| Compound | Symmetry | System | Theory | Remark | Result |
|---|---|---|---|---|---|
| hydroxylated monoclinic ZrO2(-111), with 4.5 bridging OH per nm² | - | reaction O-H* + MoOCl4 → O-MoOCl3* + HCl, 1.33 nm² cell | optB88-vdW//r2SCAN+rVV10 | r2SCAN+rVV10 missed its lab check on barriers; a lower path may exist | transition-state energy (relative to the separated reactants) -1.78 eV |
| H_O in a-InGaO (In:Ga = 1:1) | - | average over sites | r2SCAN + transition-state theory | a learned potential made the glass; not checked against measurements; in r2SCAN it would probably ionise first at some sites | log10 of the lowest-barrier hop's rate per second (charge +1, from H on metal to a hydroxyl, at 100 °C) -1.0; log10 of the lowest-barrier hop's rate per second (charge +1, from H on metal to a hydroxyl, at 250 °C) 3.0; log10 of the lowest-barrier hop's rate per second (charge +1, from H on metal to a hydroxyl, at 400 °C) 5.3 |
| methylated amorphous SiO2 (a model of SiOCH), with 2.8 Si-CH3 and 1.4 OH per nm² | - | reaction O-H* + Si3H8 → O-SiH(SiH3)2* + H2, 1.45 nm² cell, gas at 10 Pa | transition-state theory on optB88-vdW//r2SCAN+rVV10 | not checked against measurements; one patch of a glass that a learned potential made; the slab may have a lower form | log10 of the rate constant of desorption of the gaseous product in s⁻¹ (250 °C) 12.5 |
| the gas-phase reaction MgCl(hmds) → MgCl + hmds | - | hmds: bis(trimethylsilyl)amido | PBE0-D3(BJ) | not checked against measurements | bond dissociation enthalpy at 298 K 379.1 kJ/mol; reaction entropy at 298 K and 1 bar 166 J/(mol K) |
| Al(NMe2)3 adsorbed on bare CoSi2(111), ending in a Si-Co-Si trilayer | - | associative (non-dissociative) adsorption at 0.91 nm⁻² | vdW-DF2 | not checked against measurements; counts from the monomer, though the vapour can be largely dimers | adsorption energy (negative if bound) -1.68 eV |
| pseudomorphic vanadium on rhenium (0001) | - | 3 ML | r2SCAN+rVV10 | - | work function 4.22 eV; shortest distance from the first layer to substrate Re 2.53 Å; Bader charge per atom of the first layer 0.37 e; magnitude of the top layer's Hirshfeld spin moment per atom 1.54 μB; top layer's d-band centre relative to the Fermi level 0.68 eV |
| monoclinic HfO2(-111) hydroxylated to 2.3 bridged and 2.3 terminal OH groups/nm² | - | N atom (in C4H11HfN2; bonded to 2 C and Hf, and to Hf of the surface; N-C 1.47 to 1.48 Å, N-Hf 2.16 Å, N-surface Hf 2.55 Å) of the adsorbed product of the step O-Hf(NMe2)3* → O-Hf(NMe2)(NMeCH2)* + HNMe2 (earlier: Hf(NMe2)4 binds at O-H and loses NMe2 as HNMe2), surface concentration Γ = 0.76 nm⁻² | PBEsol ΔSCF on r2SCAN+rVV10 geometries | its lab check passed, but had no case like this; the product may have lower forms | core-level N 1s binding energy (from the vacuum level of the adsorbate-free surface, calibrated to one measured line) 403.49 eV |
| aluminum interstitial embedded in the layer of an unsupported 2H-WSe2 monolayer | - | - | r2SCAN+rVV10 | - | most stable charge with Fermi level in mid gap 0.00 e |
| Cl dopant at the O site of amorphous In-Zn-O with cation ratio In:Zn = 1:5 | - | O site originally coordinated by three Zn at 1.96, 1.98 and 2.00 Å and one In at 2.23 Å | r²SCAN | a learned potential made the glass; not checked against measurements; one site in one model | reaction energy of filling the O vacancy (negative if favourable) (from ½Cl2, charge 0 when empty and +1 when filled, Fermi level at the conduction band minimum) -2.62 eV; reaction energy of filling the O vacancy (negative if favourable) (from ½Cl2, charge +2 when empty and +1 when filled, Fermi level at the conduction band minimum) -2.34 eV |
| AlMe2Cl adsorbed on β-Si3N4(0001) with 6.0 Si-H and 6.0 NH per nm² | - | associative (non-dissociative) adsorption at 0.67 nm⁻² | CCSD(T)-corrected RPA+rSE//r2SCAN+rVV10 | not checked against measurements; counts from the monomer, though the vapour can be largely dimers | adsorption energy (negative if bound) -1.08 eV |
| vacancy-compensated Fe-doped Pca2₁ Hf0.5Zr0.5O2, Fe on 12.5% of cation sites and vacancies on 3.12% of O sites | - | zero external stress, single Hf14Zr14Fe4O62 SQS cell, concerted ferroelectric switching via tetragonal geometry | r2SCAN+rVV10 | - | mean travel of the anions relative to the cations 0.472 Å; effective charge of an anion over its travel -1.94 e |
| InGaZnO4 (IGZO) | P2/m, no. 10 | complex formed by a W substitutional on In and a vacancy on the Ga sublattice, Ga and Zn ordered in rows, charge +1, spin 1/2, on the In site with 6 O at a mean 2.19 Å, about C1 symmetry, nucleus: Zn with 4 O at 1.95 to 2.00 Å, 1.96 Å from the atom with the most spin | HSE | not fully relaxed | quadrupole coupling eQVzz/h of ⁶⁷Zn -8.33 MHz; field-gradient asymmetry η 0.88; net spin on the atom (in its Voronoi cell) 0.009 electrons; net s spin on the atom (in its PAW sphere) -0.005 electrons; net p spin on the atom (in its PAW sphere) -0.005 electrons; net d spin on the atom (in its PAW sphere) 0.017 electrons |
| TaAs (tantalum arsenide) | I41md, no. 109 | - | RPBE on rescaled r2SCAN geometries | not checked against measurements | bulk ballistic conductance per area at 300 K (along [010]) 0.0405 ×10¹⁵ S/m² |
| reaction MoCl* + H* → Mo* + HCl* on Mo/Si-terminated tetragonal MoSi2(110) | - | - | harmonic transition-state theory on r2SCAN+rVV10//rev-vdW-DF2 | the same calculation in rev-vdW-DF2 missed its lab check on barriers; a lower minimum lies just before the saddle | log10 of the forward rate constant in s⁻¹ (200 °C, per site at unit coverages) -11.2; log10 of the forward rate constant in s⁻¹ (300 °C, per site at unit coverages) -7.1; log10 of the forward rate constant in s⁻¹ (400 °C, per site at unit coverages) -4.2 |
| germanium-doped Hf0.5Zr0.5O2, monoclinic P21/c polymorph, 9.38% cation-site doping | - | zero pressure, one Zr15Hf14Ge3O64 SQS | r2SCAN+rVV10 | - | mean Born effective charge of Ge 4.34 e; mean Born effective charge of Hf 5.15 e; mean Born effective charge of Zr 5.25 e; mean Born effective charge of O -2.56 e |
| low-k organosilicate glass (SiCOH) with a 1:1 CH3:Si ratio (Si22C22O33H66 supercell) | - | one CO2 molecule, bottleneck geometry for a single cell: centre to nearest atom of the empty glass 0.97 Å, shortest guest–glass separation O···H 2.51 Å | transition-state theory on r2SCAN+rVV10 | not checked against measurements; the glass is a bond-switching model; a lower path may be missing; uncertain by an order of magnitude or more; a real film may be far more permeable | log10 of the permeability in mol/(m s Pa) (that cell's, dilute gas, 25 °C) -15.6; log10 of the permeability in mol/(m s Pa) (that cell's, dilute gas, 200 °C) -15.4; log10 of the permeability in mol/(m s Pa) (that cell's, dilute gas, 400 °C) -15.2 |
| Si-doped rutile TiO2 (1 Si replacing Ti in 8 formula units) | - | P1 film, (110) orientation, epitaxially clamped to RuO2 | HSE06 on r2SCAN+rVV10 geometries | not checked against measurements; for one orientation of the dopants | calculated band gap 3.36 eV |
| short-circuited IrO2(100)/HfO2(001)/IrO2(100) capacitor with a polar Pca2_1 film and O-terminated electrodes | - | 8 cation planes thick, rutile IrO2 strained to fit the film, abrupt single-domain model, polarization counted from cubic fluorite | r2SCAN+rVV10 | not checked against measurements; the film became distorted at an interface | mean out-of-plane polar cation-anion offset in the bulk 0.29 Å |
| bare MgO(100) | - | etch step HBr(g) → Br (on 1 Mg) + H (on 1 O) (HBr splitting its H-Br bond, starting over Mg and O), 1.41 nm² cell | r2SCAN+rVV10 | not checked against measurements; no saddle was found | activation barrier (from the start of the path) 0.00 eV |
| rutile tin dioxide | P42/mnm, no. 136 | Al substitutional on Sn, charge +1, spin 1, about C1 symmetry, nucleus: Al with 6 O at 1.84 to 2.10 Å, part of the defect, 2.09 Å from the atom with the most spin | DD-PBE0 on HSE06 geometries | - | quadrupole coupling eQVzz/h of ²⁷Al 4.05 MHz; net spin on the atom (in its Voronoi cell) -0.014 electrons |
| 4H-silicon carbide | - | Mo substitutional on Si, 4H polytype, quasicubic silicon site, +2 charge state, defect density 1 × 10²⁰ cm⁻³, without phonon-electron scattering, orientational average | HSE06 (partly with r2SCAN force constants) + T-matrix and Boltzmann transport | the same calculation in r2SCAN missed its lab check on dopants that give free carriers; from a small supercell, whose images affect the defect strongly | lattice thermal conductivity at 300 K (with only the defect's mass change) 202 W/(m K) |
| gaseous BBrI | - | name: bromoiodoboron | B2GP-PLYP-D3(BJ)//ωB97X-D3(BJ) | - | adiabatic ionization energy 6.87 eV |
| NbC (niobium carbide) | Fm-3m, no. 225 | Cu substitutional on C | r²SCAN | not checked against measurements | solution energy (against bulk Cu and diamond) 2.60 eV |
| TiSi (titanium monosilicide) | Pnma, no. 62 | free-standing 0.59 nm diameter [100] nanowire, 12 atoms/cell, cell formula Ti6Si6 | PBEsol on rescaled r2SCAN geometries | partly reconstructed from the ideal cut | largest atomic magnetic moment 0.70 μB; lowest atomic magnetic moment (negative if opposed to the largest) -0.66 μB; net sum of the atomic magnetic moments (per 12-atom cell) 1.18 μB |